Compound & Space group & Functional & Result \\
\hline
monoclinic CuGaSeS & Cc & DFT-r2SCAN & energy spacing of the two uppermost valence bands 0.07 eV \\
MoNi3Pt3 & P63/m & DFT-r2SCAN & volume per atom 13 Å³ per atom \\
tetragonal Ta3Nb4Zn & P4/mmm & DFT-r2SCAN & modulus of rigidity 45.6 GPa; E 126 GPa; Poisson's ratio σ 0.38; ρ 11.6 g/cm^3; bulk modulus B 181 GPa; elastic anisotropy index Aᵁ 0.26 \\
orthorhombic Sc3Ga2Al & Cmmm & DFT-r2SCAN & real permittivity ε′ at 633 nm -2.0; Im(ε) at 633 nm 29 \\
triclinic C24H24N2O2 & P-1 & r2SCAN+rVV10 & hole effective mass mh* at 6° from [100] 1.4 m_0; effective mass of holes at 2° to the b-axis 9.2 m_0 \\
orthorhombic Ca3Zn2In & Cmmm & DFT-r2SCAN & ħω_p (intraband, unscreened) 5.72 eV; minimum unscreened plasma energy over polarizations 5.49 eV; lowest bulk plasmon energy 11.50 eV; −Re(ε)/Im(ε) at a wavelength of 633 nm 0.36; solar absorptance αs (opaque) 32 %; visible light transmission (VLT) through a 10 nm film 35 % \\
tetragonal KIn4Br5 & I4/m & r2SCAN+rVV10 & me* 0.39 m_0 \\
orthorhombic CuCoHfS4 & Imma & r2SCAN shifted to the HSE06 gap & static index of refraction (electronic only) 3.53; high-frequency relative permittivity 12.4; refractive index at a wavelength of 589 nm 3.77; birefringence in the long-wavelength limit 0.244; 589 nm birefringence 0.605; lowest photon energy with direct absorption coefficient α_dir ≥ 1 μm⁻¹ 1.19 eV \\